Calculated properties

- Hf3Ge2 [P4/mbm]: r²SCAN+SOC electronic DOS in a window of about ±0.4 eV centered on the Fermi energy 0.603 states/eV per atom